{"compound": "slab model of the tetragonal HfO2 (110) surface (P42/nmc, free-standing, 6 cation layers)", "system": "indexed with a = 3.6 Å, b = 3.6 Å, c = 5.2 Å, 1 × (O → 2 F) per 26 Å² surface cell on each side", "method": "one-shot HSE06 on r2SCAN+rVV10 orbitals and geometries", "remark": "this method missed its lab check; it may have no barrier to the lower form; only metastable; the k-mesh can miss a band edge", "ionisation energy (from the bulk band edge, face with the higher vacuum level) [eV]": 9.41, "ionisation energy (from the bulk band edge, face with the lower vacuum level) [eV]": 9.28}